## V$_{2}$TaTiO$_{6}$ (R3)
HSE06 results
remark: doubtful
largest spin moment on one atom: 2.531 μB